DFT results

Formula & Functional & Remark & Forward barrier E_a,fwd, referenced to the adsorbed reactant [eV] \\
\hline
*SiCl3CH3 → *SiCl2CH3 + *Cl over Ru(0001) & RPBE//rev-vdW-DF2 & the reactant is unbound in this method, so this means little & 0.56 \\
the reaction MoO(CH3)Cl* → MoO(CH3)* + Cl* on Mo(110) & rev-vdW-DF2 & this method missed its lab check & 0.19 \\